GeSe [P3m1, no. 156] by HSE06 with spin-orbit coupling where it matters, at 300 K → n-type DOS effective mass m$_d$* at the HSE06 level 0.77 m_e
Al$_3$BC [P6$_3$/mmc, no. 194] by HSE06 with spin-orbit coupling where it matters, at 300 K → n-type DOS effective mass m$_d$* at the HSE06 level 0.65 m_e
In$_2$ZrS$_5$ [P-3m1, no. 164] by HSE06 with spin-orbit coupling where it matters, at 300 K → n-type DOS effective mass m$_d$* at the HSE06 level 1.89 m_e
ScSbSe$_3$ [Pnma, no. 62], carriers: electrons by HSE06 with spin-orbit coupling where it matters, at 300 K → n-type DOS effective mass m$_d$* at the HSE06 level 0.73 m_e
Mg3Se2S [P63/mmc] by HSE06 with spin-orbit coupling where it matters, at 300 K → n-type DOS effective mass m$_d$* at the HSE06 level 1.00 m_e
GaAlSi6As2 [R3m, No. 160] by HSE06 with spin-orbit coupling where it matters, at 300 K → n-type DOS effective mass m$_d$* at the HSE06 level 1.74 m_e
Li$_4$YMgP$_3$ [R3m, no. 160] by HSE06 with spin-orbit coupling where it matters, at 300 K → n-type DOS effective mass m$_d$* at the HSE06 level 1.28 m_e
CdGaF$_5$ [C2/c, no. 15], carriers: electrons by HSE06 with spin-orbit coupling where it matters, at 300 K → n-type DOS effective mass m$_d$* at the HSE06 level 0.46 m_e
GaAlSi2As2 [P63mc, No. 186] by HSE06 with spin-orbit coupling where it matters, at 300 K → n-type DOS effective mass m$_d$* at the HSE06 level 2.29 m_e
CuGa$_2$AsS$_2$ [I-4m2, no. 119] by HSE06 with spin-orbit coupling where it matters, at 300 K → n-type DOS effective mass m$_d$* at the HSE06 level 0.16 m_e
Ga5AsN6 [Cmc21], carriers: electrons by HSE06 with spin-orbit coupling where it matters, at 300 K → n-type DOS effective mass m$_d$* at the HSE06 level 1.85 m_e
BeGaAsTe [P3m1, no. 156] by HSE06 with spin-orbit coupling where it matters, at 300 K → n-type DOS effective mass m$_d$* at the HSE06 level 0.12 m_e